Calculated properties

Si(111), with one F on each top Si atom, etch step (*Si)2SiF2 + Br(g) → (*Si)SiBrF2 + *Si• (Br• breaking the Si-Si back bond; once the site has reacted with 1 F2), 1.15 nm² cell by HSE06-D3(BJ)//r2SCAN+rVV10 with a CCSD(T) cluster correction (remark: not checked against measurements; an adsorbed atom starts beneath the surface; the path was followed in a higher electronic state; without the halogen atom's spin-orbit coupling) => reaction energy relative to the separated reactants -1.53 eV
tungstenite (WS$_2$) in P6$_3$/mmc, hydrogen interstitial paired with sulfur-site nitrogen, 2H polytype, at the measured lattice, charge 0, C3v symmetry, local vibrational mode: the 3rd highest of 4 by RPBE => harmonic vibrational wavenumber 610 cm-1
beta-Ga$_2$O$_3$ in C2/m, native oxygen interstitial paired with gallium-site zirconium, charge 0, spin 1/2, on the Ga site with 6 O at a mean 2.00 Å, about C1 symmetry, nucleus: Ga with 5 O at 1.86 to 2.00 Å, 2.0 Å from the atom with the most spin by HSE06 (remark: this charge is never the stable one; the isotropic part lacks core polarization) => smallest-magnitude principal value of the ⁶⁹Ga hyperfine tensor -88.2 MHz, middle principal value of A(⁶⁹Ga) by magnitude -91.2 MHz, gallium-69 hyperfine parameter along the principal axis of strongest coupling -96.6 MHz
a free-standing (101) film of 6 cation layers cut from tetragonal (P42/nmc) ZrO2, indexed on a 3.6 × 3.6 × 5.2 Å cell, with 2 H2O taken up on each face, doped with 2 Al for Zr and 1 O vacancy per 45 Å² cell, dopants in the middle layers by LDA on r2SCAN+rVV10 geometries (remark: not checked against measurements; the doped film is only metastable) => energy of solution with corundum consumed and monoclinic ZrO$_2$ released 1.179 eV per Al
VN in P$\bar{6}$m2, vacancy-mediated nickel diffusion, on the V sublattice, in a pair with one V vacancy by PBEsol on r2SCAN geometries (remark: the same calculation in r2SCAN missed its lab check) => activation energy of diffusion at a fixed vacancy concentration 2.03 eV
the aqueous cleavage of the Si-Si bond of Si(SiH3)F2-SiH3 (a cluster model of silicon) by F⁻, no further explicit waters, etchant at 1 mol/L, associative path by ωB97M-V/C-PCM//B3LYP-D4 (remark: this method missed its lab check; no saddle was found, so a constrained structure stands in for it; with so few waters the separated reactants lie too high, so the etchant seems too reactive) => ΔG‡(TS1) vs. separated reactants (Si–F formation, 25 °C) 17.7 kJ mol⁻¹, Gibbs free energy ΔG at 25 °C of the second transition state, in which the Si–Si bond breaks, referenced to infinitely separated reactants -28.8 kJ mol⁻¹
interstitial carbon near the interface between nitrided SiO$_2$ and 4H-SiC(11$\bar{2}$0), 0.9 Å into a-SiO$_2$ from interface 2, q = +2: 1 N neighbours, q = -2: 1 H + 1 O + 2 Si neighbours by HSE06 (remark: one site in one model; includes a wider rearrangement of the stack; the defect moves or rebonds away from this site; this method missed its lab check) => disproportionation energy U_eff for 2 D^q → D^(q+1) + D^(q−1), q = -1 0.71 eV
HfZrO4 in Pc, Mg on Hf's site next to Ta on Hf's site, an ordered alloy, in its lowest form at each charge by HSE06 (remark: the supercell may bias an open shell's anisotropy; not checked against measurements) => formation energy sensitivity to equibiaxial tensile strain in the (001) plane for the defect with charge 0, ∂E$_{form}$/∂ε 73 meV/%, ∂E$_{form}$/∂ε for [100] uniaxial loading with free lateral relaxation, tensile strain positive, charge 0 12 meV/%
Si$_2$N$_2$O in non-crystalline form, reaction Si-N + CH3OH → Si-OCH3 + H-N of one molecule with one Si-N bond, one site picked for a low product, d(Si–N) = 1.74 Å, CN(attacked Si) = 1 O + 3 N, CN(leaving N) = 3 Si, ∠Si–N–Si = 115° and 121° to this bond by rev-vdW-DF2 on r2SCAN+rVV10 geometries (remark: not checked against measurements; a learned potential made the glass; other bonds change too) => energy of the pre-reaction complex relative to the gas-phase molecule and the bare glass 0.04 eV
C substituting for Si at the metastable form of the coincidence interface of Si-terminated NiSi2(111) with O-terminated α-quartz SiO2(0001), solute occupying an Si site 2.2 Å from the interface plane, one per 0.88 nm², surface cells matched 7:4, rotated by 19.1°, SiO$_2$ strained 2.4% and 2.4% by r2SCAN (remark: not checked against measurements; an idealized interface, with no sites tried inside the SiO2; the partner has distorted; the clean interface may be only metastable) => segregation energy from its most stable form, off the lattice sites beside an empty Si site, in bulk NiSi2 (negative if bound) -0.76 eV
Br adsorbed on clean Ag(111), coverage 4.6 nm⁻², 0.86 nm² surface cell by r2SCAN+rVV10 => mean QTAIM (Bader) atomic charge in the starting surface, surface Ag subsequently bonded to 1 added Br -0.02 e, mean Bader charge of surface Ag bonded to 1 added Br, after modification 0.13 e, average initial length of the Ag–Ag back bonds left unbroken by the modification, for surface Ag atoms that bond to 1 added Br 2.881 Å, mean bond distance from surface Ag carrying 1 added Br to its back-bonded Ag neighbors, intact bonds, after modification 2.876 Å
uncovered, distorted (100) face of TaN in its cubic phase, Cl atom (bonded to Mo, and to Ta of the surface; Cl-Mo 2.42 Å, Cl-surface Ta 2.40 Å) of intact adsorbed MoOCl4, 0.65 nm⁻² coverage by PBEsol ΔSCF on r2SCAN+rVV10 geometries (remark: not checked against measurements; the thin slab distorts; the surface is metastable, as it has a lower form; partly dissociated, with a bond stretched by over 18%; the slab is probably too thin, so it may be 0.4 eV off; at best metastable, as a reacted form is lower) => BE(Cl 2p3/2) + Φ(adsorbate-free surface) − BE(Cl 2p3/2, Cl bonded to Mo in MoOCl$_4$ gas) -2.95 eV
gaseous BHMe2, name: dimethylborane by binary-encounter-Bethe (BEB) theory on Hartree-Fock orbitals with an ωB97M-V threshold (remark: this method missed its lab check) => total electron ionization (EI) cross-section maximum 8.23 Å²
outward diffusion of P at the Mo/Si-terminated tetragonal MoSi2(110) surface, 1.9 P atoms/nm², from its most stable site 2.15 to 4.3 Å deep to that on the surface by rev-vdW-DF2 (remark: not checked against measurements; metastable, as a structure with a displaced host atom lies over 1 eV lower; a lower route may have been missed; the saddle leads to a state with a displaced host atom; not the effective barrier, as the route passes a lower minimum that would trap the atom) => energy of the saddle point relative to the starting site, without zero-point energy 0.15 eV
bromine-modified α-Al$_2$O$_3$(1$\bar{1}$02) (1.6 O/nm² of the bare surface replaced, each by 2 Br), reaction O(surface) + 2 HBr(g) → 2 Br(surface) + H2O(g), 1.22 nm² surface cell by HSE06//r2SCAN+rVV10 (remark: not checked against measurements; a rebuilt layer, which a real surface needn't reach) => integral reaction energy at this coverage, averaged from zero coverage -1.09 eV, coverage-averaged reaction energy, 0.8 nm⁻² → this coverage -1.31 eV
clean (010)-oriented NiSi surface (Pnma convention, b shorter than a and c), C atom (bonded to 3 H and N; one of 4 alike) of intact adsorbed Hf(NEtMe)4, 0.44 nm⁻² coverage by r2SCAN ΔSCF on r2SCAN+rVV10 geometries (remark: not checked against measurements; the thin slab distorts; the surface is metastable, as it has a lower form) => initial-state part of the C 1s shift (relative to C bonded to 3 H and N in gaseous Hf(NEtMe)4, a mean over 4 such atoms, after adding the adsorbate-free surface's work function) 1.72 eV
hydroxylated hexagonal La2O3(0001), with 10.0 OH per nm², band of the O-H stretch of weakly hydrogen-bonded OH bonded to two La (mixed with the O-H stretch of OH bonded to three La; one mode per cell), 1.2 nm² cell by rev-vdW-DF2 (remark: not checked against measurements; one of several forms of this termination) => IR intensity per cell with the field normal to the surface 0.7 km/mol
amorphous GaZnO_x (Ga/Zn = 5/1), O atom (bonded to 2 Ga and 1 Zn; 2.87 Å from the defect) at an O vacancy with one H 2.1 Å away (charge -1; as H on metal; the missing O was bonded to 3 Ga; the metals nearest to the vacant site are Ga at 1.5 Å, Ga at 1.6 Å, Ga at 2.1 Å, Ga at 3.2 Å and Zn at 3.3 Å) by HSE06 on r2SCAN geometries (remark: such values missed their lab check; a learned potential made the glass; metals trap two of the electrons) => ¹⁷O NMR quadrupolar coupling parameter C_Q 5.61 MHz
anatase-type TiO$_2$ with Ti-site co-doping by 2 La and 1 W per 8 formula units, most stable arrangement identified, P1 cell fully relaxed at 0 GPa, ideal anatase axis convention with a ≤ b by PBEsol on r2SCAN+rVV10 geometries (remark: not checked against measurements; the anatase cell is probably only metastable; the anatase cell is partly reconstructed) => average Born effective charge of W along the a axis 8.44 e, average Born dynamical charge of W along b 6.29 e, mean tungsten Born dynamical charge along c 6.22 e, average Born dynamical charge of O along b -2.50 e
α-cristobalite SiO$_2$(101) surface with 4.9 single silanol groups per nm², band of the O-H stretch of weakly hydrogen-bonded OH bonded to Si (one mode per cell) at the reacting site after the step O-H* + SiMe3(NC4H8) → O-SiMe2(NC4H8)* + CH4, cell area 1.6 nm² by PBEsol (remark: such values missed their lab check in r2SCAN+rVV10; the product may have lower forms) => ω$_{harm}$ 3544 cm-1
[Fe(C$_6$H$_5$N$_3$)$_2$(H$_2$O)$_4$]3+ in water, octahedral, sextet, ligand bound by 2 ring N, protonated at ring N ×2; ligand, in any protonation state: benzotriazole by B3LYP-D4/C-PCM with no outer waters => maximum harmonic frequency ω$_{max}$ 3805 cm-1
SiH2CH3 adsorbed on Si-terminated MnP-type RhSi(011) (axes b < a < c) precovered with 8.8 CH3 per nm², surface cell area 1.58 nm² by rev-vdW-DF2 (remark: the layer rearranges into a lower form than its reference; the search may have missed a lower arrangement of the layer) => Bader charge on the adsorbate (net) 0.23 e, work function change upon adsorption, ΔΦ -0.12 eV, harmonic ν$_{max}$ of the adsorbate 3052 cm-1
solid Ba(C14H23)2(thf) (C14H23 has SMILES CC(C)c1cc(C(C)C)c(C(C)C)[cH-]1), molecular crystal, space group C2/c, 2 formula units per primitive cell, hypothetical packing copied from the Sr analogue by rev-vdW-DF2 (remark: this method missed its lab check on differences between like compounds; probably too high, as the crystal has no thermal expansion or disorder) => entropy of sublimation at 298 K and 1 bar 302 J/(mol K)
clean aluminum (111) surface, ordered monolayer of the amine C10H6F17N (R-NH2 → RNH2*, R = 1H,1H,2H,2H-perfluorodecyl) by rev-vdW-DF2 (remark: this kind of calculation missed its lab check) => coverage Γ of lowest E per molecule (tested at 2.42, 2.9 and 3.63) 2.42 molecules/nm²